Computed values

Within DFT-HSE06, cubic Li7 Ni1 (space group Fm-3m) (constrained to the NiAg7 lattice) is found to have a spin polarisation near the Fermi level of -18.46 % and a largest spin moment on one atom of 0.891 μB. rhombohedral Ag4 Eu1 Sb2 (space group R-3m) was studied in DFT-PBEsol, where its spin polarisation near the Fermi level equals 74.54 % and its largest spin moment on one atom equals 6.785 μB.